- Ba2GaTaO6 [P4/mmm]: TPSS (remark: doubtful) directional harmonic mean hole mass ⟨1/mh*⟩⁻¹ 1.383 m0
- MnCo7 [Pmm2]: DFT-PBE (remark: doubtful) computed band gap 0.00 eV
- LiSr2CBr [P4/mmm]: PET-OMAD-S (machine-learned potential) arithmetic mean of the Voigt and Reuss shear moduli 26.01 GPa, Hill-averaged Young's modulus 60.93 GPa
- Ag5CuGaSn [Pmm2], at 7.5 gigapascals: DFT-PBEsol DOS within ~0.2 eV of EF 0.268 states/eV per atom
- zirconium diselenide, isolated sheet: PBE+rVV10L ionization potential 5.63 eV
- HfZr2NbO8 [C222]: SevenNet-0 (machine-learned potential) volume per atom 14.4 Å^3/atom
- ScCu2InO4 [P-3m1], (0001) in-plane biaxial strain of -3%, no out-of-plane cell relaxation: DFT-PBE me* 0.49 m0
- PtCuCo [F-43m]: DFT-PBEsol ΔEf 0.52 eV/atom
- MgMnGe [P4/nmm]: DFT-PBE net spin moment 0.69 μB/atom
- ZrTi2VSi4 [Pmmm], at 3 gigapascals: DFT-r2SCAN volume per atom 14.6 Å^3/atom
- AgCNS [P63mc]: DFT-PBEsol ΔEf 0.26 eV/atom; vs experimental value: AgCNS (thiocyanate, C2/c): formation enthalpy = 21 kcal/mol (298 K)
- Li5AgO2S [P4/mmm], -0.75% uniaxial strain along [100]: optB88-vdW volume per atom 13.5 Å^3/atom
- SrCaSTe [R3m]: DFT-PBE lattice constant a 4.384 Å, length of lattice vector c 21.72 Å, crystallographic density Dx 3.960 g/cm^3, average nearest-neighbor distance ⟨dNN⟩ 3.038 Å, shortest bond length from S to its first coordination sphere 2.975 Å, longest center-to-vertex distance in the S coordination polyhedron 3.053 Å
- cubic PbHfO3 [Pm-3m], started as Pm-3m: rSCAN (remark: doubtful: it includes the strain energy of another functional's geometry) ΔEf -2.86 eV/atom
- CuSbCl4 [P2/m]: DFT (LDA) (remark: doubtful) static k value 32.0
- Ta3Nb3CN5 [Cm], +1.6% isotropic strain within the (001) plane: DFT-PBE computed band gap 0.00 eV
- Hg4SeTe3 [P-43m]: DFT-PBE polycrystalline longitudinal elastic wave velocity vl 2.653 km/s, polycrystalline transverse sound velocity 1.291 km/s, Debye characteristic temperature from elastic data 131.6 K
- GeSi8C [Imm2]: GFN1-xTB (tight binding) volume per atom 19.6 Å^3/atom
- Li3Bi [P63/mmc], -2.4% uniaxial strain along [0001], other dimensions held: DFT-PBE (remark: doubtful) average high-frequency dielectric constant 10.10, long-wavelength refractive index n∞ averaged over polarisation directions 3.179
- Cu2InAlO4 [C2/m]: MACE-MPA-0+D3(BJ) (machine-learned potential) ΔEf -1.69 eV/atom
- In3GaN3As [Amm2]: PET-OMAD-S (machine-learned potential) volume per atom 17.1 Å^3/atom
- CuCNTe [R3m]: DFT-PBEsol bulk modulus B 42 GPa
- MgZn2O3 [P63mc]: DFT-PBEsol total energy minus that of the P3m1 configuration in which 33% of pairs are unlike 0.311 meV atom⁻¹
- NbTaSe2Te2 [P-6m2]: DFT-PBE DOS within ~0.2 eV of EF 1.004 states/eV per atom
- NiCuAl2 [Imm2], uniaxial strain ∥ [001]: +1%, transverse dimensions constant: PW91 computed band gap 0.00 eV
- Sc3AlO6 [Cm], at 4 GPa: DFT (LDA) computed band gap 4.12 eV
- Mo7Rh3 [P3m1]: DFT-PBE DOS within ~0.2 eV of EF 1.067 states/eV per atom
- CoAgAl2 [P4/mmm]: DFT (LDA) ΔEf -0.40 eV/atom
- HfTiZr2O8 [C222]: MACE-MPA-0 (machine-learned potential) ΔEf -3.47 eV/atom
- 2H-ScCuO2 [P63/mmc], -1.2% isotropic strain within the (10-10) plane: DFT-r2SCAN strain energy 4.029 meV atom⁻¹, avg. in-plane stress (+ = tension) -4.296 GPa
- Ba2YPaO6 [Fm-3m], at 10 GPa: DFT-PBEsol (remark: doubtful) directional harmonic mean hole mass ⟨1/mh*⟩⁻¹ 0.929 m0
- SbAlP2 [R3m]: DFT-PBEsol (remark: doubtful) DOS within ~0.2 eV of EF 0.153 states/eV per atom